Computed values

1. CdN6 (C2), P = 10 GPa: r²SCAN lowest optical phonon at the zone centre (negative if imaginary) 47.19 cm⁻¹, mean electronic relative permittivity 4.265, long-wavelength refractive index (mean over directions) 2.065